Compound  System  Method  Remark  Result
Hf(NEtMe)4 adsorbed on bare Mo(110)  coverage 0.65 per nm², intact  vdW-DF2  the same calculation in r2SCAN+rVV10 missed its lab check  E_ad (negative values indicate attraction to the surface) -1.62 eV
NF3 on hydroxyl-covered monoclinic HfO2 (-111) with μ1-OH, bridging OH and H2O densities of 2.3, 2.3 and 2.3 nm⁻², respectively  undissociated, 0.76 molecules/nm²  r²SCAN+rVV10  not checked against measurements; at best metastable, as a reacted form is lower in r2SCAN+rVV10  E_ad (negative values indicate attraction to the surface) -0.48 eV
Hf(OiPr)4 adsorbed on dried amorphous SiO2, with strained, exposed Si and 1.4 free OH per nm²  undissociated, 0.34 molecules/nm²  rev-vdW-DF2//r²SCAN+rVV10  the same calculation in r2SCAN+rVV10 missed its lab check; one small patch, and a learned potential made the glass; counts from the monomer, though the vapour can be largely dimers; the surface is metastable, as it has a lower form; at best metastable, as a reacted form is lower in r2SCAN+rVV10  E_ad (negative values indicate attraction to the surface) -3.10 eV
adsorbed SiCl2(CH3)2 on Ir(111)  -  RPBE//rev-vdW-DF2  the same calculation in rev-vdW-DF2 missed its lab check  adsorption energy, with more negative values meaning stronger binding 0.40 eV; reaction energy of formation from gaseous CH4, SiH4, HCl and H2 -0.61 eV
HI adsorbed on fluorinated α-Al2O3(0001), with 15.3 bridging F per nm²  coverage 0.73 per nm², intact  HSE06-D3//r²SCAN+rVV10  not checked against measurements  E_ad (negative values indicate attraction to the surface) -0.24 eV
H2O adsorbed on Si(100)-(2×1), with one F on each dimer atom  coverage 0.85 per nm², intact  rev-vdW-DF2//r²SCAN+rVV10  not checked against measurements  E_ad (negative values indicate attraction to the surface) -0.52 eV
HfF4 on O-precovered Ru(0001) (quarter monolayer, hcp hollows, 2×2 periodicity)  undissociated, 0.99 molecules/nm²  r²SCAN+rVV10  not checked against measurements  E_ad (negative values indicate attraction to the surface) -1.58 eV
Mo(CO)6 adsorbed on β-Si3N4(0001) with 6.0 OH and 6.0 NH per nm²  coverage 0.67 per nm², intact  RPA@PBEsol//r²SCAN+rVV10  not checked against measurements; the surface is metastable, as it has a lower form  E_ad (negative values indicate attraction to the surface) -0.52 eV
InMe3 adsorbed on a free monolayer of WS2  undissociated, 0.72 molecules/nm²  rev-vdW-DF2//r²SCAN+rVV10  not checked against measurements  E_ad (negative values indicate attraction to the surface) -0.51 eV